DFT results

Task: estimate the HSE result for the (K_i–C_O) defect complex in α-quartz SiO2 (space group #154) (spin magnetic moments of 2 and 1 μB in charge states +1 and 0, respectively, metastable in charge state +1).
Answer: (1+/0) donor level above the valence band 2.13 eV and (1+/0) donor level below the conduction band 5.69 eV

Task: estimate the GGA-PBEsol result for the band of the Al-O stretch of O bonded to three Al and Hf (mixed with the Al-O stretch of OH bonded to Al; one mode per cell) at the reacting site after the step O-H* + HfCl4 → O-HfCl3* + HCl on surface-hydroxylated α-Al2O3(1-102) with both non-bridging (4.1 nm⁻²) and bridging (4.1 nm⁻²) OH (A_cell = 1.2 nm²) (remark: not checked against measurements; the product may have lower forms; less sure, as it couples to atoms that were held; rough, from few k-points).
Answer: integrated IR absorption intensity per cell, summed over both in-plane polarisations 430 km/mol